- amorphous In-Ga-Zn-O (In:Ga:Zn = 1:3:2), O atom (bonded to 1 In, 1 Ga and 1 Zn at 1.81 to 2.09 Å), undefected host, quenched structure no. 4: r²SCAN (remark: such values missed their lab check; a learned potential made the glass) ¹⁷O QCC (C_Q) 5.01 MHz, quadrupolar asymmetry 0.21
- InGaZnO4 in the amorphous phase, O atom (bonded to 2 In and 1 Zn; 3.38 Å from the defect) at an O vacancy (charge 0; the missing O was bonded to 1 In, 1 Ga and 1 Zn; nearest metals In at 1.8 Å, Zn at 1.9 Å, Ga at 2.3 Å, In at 2.9 Å and In at 3.5 Å): HSE06 on r2SCAN geometries (remark: such values missed their lab check; a learned potential made the glass) ¹⁷O QCC (C_Q) 5.43 MHz
- a-InGaO (In:Ga = 1:1), O atom (bonded to 1 In and 2 Ga; to 2 In and 2 Ga without the defect; 1.91 Å from the defect) at an O vacancy (charge +2; the missing O was bonded to 1 In and 2 Ga; nearest metals Ga at 2.3 Å, Ga at 2.3 Å, Ga at 2.6 Å, Ga at 2.8 Å and In at 3.1 Å): HSE06 on r2SCAN geometries (remark: such values missed their lab check; a learned potential made the glass) ¹⁷O QCC (C_Q) 5.10 MHz
- amorphous In-Ga-Zn-O (In:Ga:Zn = 3:1:2), O atom (bonded to 2 In and 1 Ga at 1.82 to 2.16 Å), undefected host, quenched structure no. 1: r²SCAN (remark: such values missed their lab check; a learned potential made the glass) ¹⁷O QCC (C_Q) 4.33 MHz, quadrupolar asymmetry 0.42
- amorphous In-Ga-Zn-O (In:Ga:Zn = 4:2:3), O atom (bonded to 2 In and 1 Ga at 1.83 to 2.14 Å), undefected host, quenched structure no. 2: LAK on r2SCAN geometries (remark: such values missed their lab check; a learned potential made the glass) ¹⁷O QCC (C_Q) 5.85 MHz
- amorphous In-Ga-Zn-O (In:Ga:Zn = 2:1:1), O atom (bonded to 2 In and 1 Zn; 3.39 Å from the defect) at an O vacancy (charge 0; the missing O was bonded to 4 In; nearest metals In at 1.7 Å, In at 1.9 Å, In at 2.4 Å, In at 2.7 Å and In at 3.6 Å): r²SCAN (remark: such values missed their lab check; a learned potential made the glass) ¹⁷O QCC (C_Q) -3.28 MHz, quadrupolar asymmetry 0.73
- Ga2O3 in the amorphous phase, O atom (bonded to 3 Ga; 3.66 Å from the defect) at interstitial H (charge +1; as a hydroxyl; nearest metals Ga at 2.4 Å, Ga at 2.6 Å, Ga at 2.6 Å, Ga at 3.1 Å and Ga at 3.4 Å): LAK on r2SCAN geometries (remark: such values missed their lab check; a learned potential made the glass; includes a lasting rearrangement of the glass) ¹⁷O QCC (C_Q) 5.43 MHz
- amorphous In-Ga-Zn-O (In:Ga:Zn = 3:1:1), O atom (bonded to 3 In and 1 Ga; 2.05 Å from the defect) at an O vacancy holding two H (charge +2; as one H on metal and a hydroxyl; the missing O was bonded to 2 In and 2 Zn; nearest metals In at 2.0 Å, Zn at 2.2 Å, In at 2.4 Å, Zn at 2.7 Å and Zn at 3.1 Å): LAK on r2SCAN geometries (remark: such values missed their lab check; a learned potential made the glass) ¹⁷O QCC (C_Q) 2.69 MHz
- amorphous In-Ga-Zn-O (In:Ga:Zn = 2:3:1), O atom (bonded to 2 In, 1 Ga and 1 Zn; 3.45 Å from the defect) at interstitial H (charge +1; as a hydroxyl; nearest metals Ga at 2.4 Å, Zn at 2.8 Å, In at 2.8 Å, In at 3.4 Å and In at 3.5 Å): r²SCAN (remark: such values missed their lab check; a learned potential made the glass) ¹⁷O QCC (C_Q) 3.27 MHz, quadrupolar asymmetry 0.30
- amorphous In-Ga-Zn-O (In:Ga:Zn = 1:3:6), O atom (bonded to 4 Zn; 3.02 Å from the defect) at an O vacancy (charge 0; the missing O was bonded to 1 In, 1 Ga and 2 Zn; nearest metals Ga at 1.7 Å, Zn at 1.7 Å, Zn at 1.9 Å, In at 2.8 Å and Ga at 3.5 Å): LAK on r2SCAN geometries (remark: such values missed their lab check; a learned potential made the glass; the sign means little, as η is near 1) ¹⁷O QCC (C_Q) 1.09 MHz
- a-InGaO (In:Ga = 3:1), O atom (bonded to 3 In and 1 Ga at 1.95 to 2.30 Å), undefected host, quenched structure no. 4: LAK on r2SCAN geometries (remark: such values missed their lab check; a learned potential made the glass) ¹⁷O QCC (C_Q) -2.08 MHz
- amorphous In-Ga-Zn-O (In:Ga:Zn = 5:1:3), O atom (bonded to 3 In and 1 Zn at 2.07 to 2.29 Å), undefected host, quenched structure no. 2: HSE06 on r2SCAN geometries (remark: such values missed their lab check; a learned potential made the glass) ¹⁷O QCC (C_Q) 2.78 MHz
- a-GaZnO (Ga:Zn = 1:5), O atom (bonded to 1 Ga and 2 Zn at 1.82 to 1.97 Å) (the higher in coupling of 2 such), undefected host, quenched structure no. 1: r2SCAN with semicore states (remark: such values missed their lab check; a learned potential made the glass) ¹⁷O QCC (C_Q) 5.27 MHz
- amorphous In-Ga-Zn oxide (In:Ga:Zn = 4:1:1), O atom (bonded to 3 In at 2.06 to 2.18 Å), defect-free, quenched sample 1: HSE06 on r2SCAN geometries (remark: such values missed their lab check; a learned potential made the glass) ¹⁷O QCC (C_Q) 6.08 MHz
- amorphous In-Ga-Zn-O (In:Ga:Zn = 1:4:1), O atom (bonded to 4 Ga; 2.78 Å from the defect) at an O vacancy (charge 0; the missing O was bonded to 3 Ga; nearest metals Ga at 1.6 Å, Ga at 1.7 Å, Ga at 2.4 Å, Ga at 2.8 Å and Ga at 3.2 Å): LAK on r2SCAN geometries (remark: such values missed their lab check; a learned potential made the glass) ¹⁷O QCC (C_Q) -2.45 MHz
- In2O3 in the amorphous phase, O atom (bonded to 3 In; 3.12 Å from the defect) at an O vacancy (charge +2; the missing O was bonded to 4 In; nearest metals In at 2.2 Å, In at 2.3 Å, In at 2.3 Å, In at 2.7 Å and In at 3.6 Å): r²SCAN (remark: such values missed their lab check; a learned potential made the glass; includes a lasting rearrangement of the glass) ¹⁷O QCC (C_Q) 4.62 MHz, quadrupolar asymmetry 0.41
- a-InZnO (In:Zn = 1:3), O atom (bonded to 1 In and 3 Zn; 2.72 Å from the defect) at an O vacancy (charge +2; the missing O was bonded to 4 Zn; nearest metals Zn at 2.4 Å, Zn at 2.5 Å, Zn at 2.5 Å, Zn at 2.6 Å and Zn at 2.8 Å): LAK on r2SCAN geometries (remark: such values missed their lab check; a learned potential made the glass) ¹⁷O QCC (C_Q) 1.34 MHz
- amorphous In-Zn oxide (In:Zn = 2:1), O atom (bonded to 2 In and 2 Zn; 2.66 Å from the defect) at interstitial H (charge -1; as H on metal; nearest metals Zn at 1.6 Å, Zn at 1.7 Å, In at 3.0 Å, Zn at 3.3 Å and In at 3.4 Å): LAK on r2SCAN geometries (remark: such values missed their lab check; a learned potential made the glass; usually not the lowest form at this charge; the sign means little, as η is near 1) ¹⁷O QCC (C_Q) 2.83 MHz
- a-InGaO (In:Ga = 1:2), O atom (neighbours Ga at 1.83 Å (which has 5 O), Ga at 1.86 Å (4 O), In at 2.37 Å (3 O); 3.74 Å from the defect) at an O vacancy holding one H (charge -1; as H on metal; the missing O was bonded to 1 In and 3 Ga; nearest metals In at 2.0 Å, Ga at 2.1 Å, Ga at 2.2 Å, Ga at 2.4 Å and Ga at 3.2 Å): LAK on r2SCAN geometries (remark: such values missed their lab check; a learned potential made the glass; metals trap two of the electrons, and in HSE06 such forms are almost never as stable as charge +1) ¹⁷O QCC (C_Q) 3.66 MHz, quadrupolar asymmetry 0.47
- a-GaZnO (Ga:Zn = 1:2), O atom (bonded to 1 Ga and 2 Zn at 1.81 to 1.99 Å), undefected host, quenched structure no. 2: r2SCAN with semicore states (remark: such values missed their lab check; a learned potential made the glass; the sign means little, as η is near 1) ¹⁷O QCC (C_Q) -2.98 MHz
- amorphous In-Ga-Zn-O (In:Ga:Zn = 1:1:4), O atom (bonded to 1 In and 3 Zn at 2.00 to 2.19 Å), undefected host, quenched structure no. 2: r2SCAN with semicore states (remark: such values missed their lab check; a learned potential made the glass) ¹⁷O QCC (C_Q) 2.13 MHz
- amorphous In-Ga-Zn-O (In:Ga:Zn = 10:1:1), O atom (bonded to 2 In and 1 Ga at 1.89 to 2.12 Å), undefected host, quenched structure no. 3: LAK on r2SCAN geometries (remark: such values missed their lab check; a learned potential made the glass) ¹⁷O QCC (C_Q) 4.17 MHz
- a-InZnO (In:Zn = 1:2), O atom (bonded to 3 In and 1 Zn; 3.25 Å from the defect) at an O vacancy (charge +2; the missing O was bonded to 3 In and 1 Zn; nearest metals In at 2.3 Å, Zn at 2.5 Å, In at 2.7 Å, In at 3.2 Å and In at 3.3 Å): r²SCAN (remark: such values missed their lab check; a learned potential made the glass) ¹⁷O QCC (C_Q) -1.57 MHz, quadrupolar asymmetry 0.89
- a-GaZnO (Ga:Zn = 2:1), O atom (bonded to 2 Ga and 1 Zn; 3.06 Å from the defect) at an O vacancy holding two H (charge 0; as two H on metals; the missing O was bonded to 3 Ga; nearest metals Ga at 1.6 Å, Ga at 2.2 Å, Ga at 3.1 Å, Zn at 3.2 Å and Ga at 3.3 Å): r²SCAN (remark: such values missed their lab check; a learned potential made the glass; the sign means little, as η is near 1) ¹⁷O QCC (C_Q) 5.34 MHz, quadrupolar asymmetry 0.95
- amorphous Ga-Zn oxide (Ga:Zn = 1:1), O atom (bonded to 1 Ga and 2 Zn; 3.94 Å from the defect) at interstitial H (charge +1; as a hydroxyl; nearest metals Zn at 2.4 Å, Zn at 2.4 Å, Zn at 2.5 Å, Ga at 2.6 Å and Ga at 2.7 Å): LAK on r2SCAN geometries (remark: such values missed their lab check; a learned potential made the glass; includes a lasting rearrangement of the glass) ¹⁷O QCC (C_Q) 4.84 MHz
- amorphous In-Ga-Zn oxide (In:Ga:Zn = 2:1:2), O atom (bonded to 1 In, 1 Ga and 2 Zn; 3.99 Å from the defect) at interstitial H (charge -1; as H on metal; nearest metals Ga at 1.6 Å, Ga at 2.1 Å, Zn at 2.9 Å, Ga at 3.2 Å and Ga at 3.2 Å): r²SCAN (remark: such values missed their lab check; a learned potential made the glass; usually not the lowest form at this charge) ¹⁷O QCC (C_Q) 3.09 MHz, quadrupolar asymmetry 0.25
- amorphous In-Ga-Zn oxide (In:Ga:Zn = 5:1:6), O atom (bonded to 2 In and 2 Zn; 3.74 Å from the defect) at an O vacancy holding two H (charge +2; as one H on metal and a hydroxyl; the missing O was bonded to 2 In and 1 Ga; nearest metals Ga at 1.7 Å, In at 2.1 Å, Zn at 3.2 Å, In at 3.3 Å and Zn at 3.4 Å): r²SCAN (remark: such values missed their lab check; a learned potential made the glass) ¹⁷O QCC (C_Q) 1.76 MHz, quadrupolar asymmetry 0.39
- amorphous In-Ga-Zn-O (In:Ga:Zn = 2:2:1), O atom (bonded to 2 In and 1 Ga at 1.84 to 2.22 Å), undefected host, quenched structure no. 6: HSE06 on r2SCAN geometries (remark: such values missed their lab check; a learned potential made the glass) ¹⁷O QCC (C_Q) 5.21 MHz